Zn3HgGe2Te8 (C2) by BLYP+D3 (remark: doubtful: it includes the strain energy of another functional's geometry) => E_mix (ref. Hg₂GeTe₄ and Zn₂GeTe₄, both I4̄) 2.637 meV atom⁻¹